With r²SCAN, we obtain for Cu2Sn2Y (P2_1/m, no. 11) a reflectance at 450 nm of 54 %, a reflectance at 550 nm of 56 %, a reflectance at 633 nm of 56 % and a reflectance at 650 nm of 56 %.

Calculations on Au6GaSb2 (C2/m) with r²SCAN yield a 400–700 nm absorption cross section per volume of a sphere in water in the small-particle limit of 14 μm²/μm³ and a 700–1350 nm absorption cross section per volume of a sphere in water in the small-particle limit of 3.2 μm²/μm³.

With r²SCAN, we obtain for V3MnIr4 (Cmmm) a calculated electronic band gap of 0.00 eV.

With r²SCAN, we obtain for Ba5Mg2Sr5 (C2/m, no. 12) an EFG tensor eigenvalue V_zz for Mg of -0.69 ×10²¹ V/m², a η of the EFG at Mg of 0.41, a magnitude of the Mg quadrupole coupling constant of 3.31 MHz and a highest-frequency Mg NQR line of 0.964 MHz.

With r²SCAN, we obtain for Cu5Zn (C2/m, no. 12) an interband part of Im ε(ω) at a photon energy of 3 eV of 5.8 and an interband part of Im ε(ω) at a photon energy of 5 eV of 6.7.

Calculations on CrTe4V2 (C2/m, no. 12) with r²SCAN yield an average Cr Bader charge of 0.97 e, an average V Bader charge of 1.13 e and an average Te Bader charge of -0.81 e.

Calculations on Cu2Ga7Y3 (R-3m, no. 166) with r²SCAN yield a colour parameter L* of 82, an a* value of 2, a b* value of -2 and a CIELAB chroma C* of 2.

With r²SCAN, we obtain for P4Zn (P2_1/c, no. 14) a compression modulus of 67 GPa.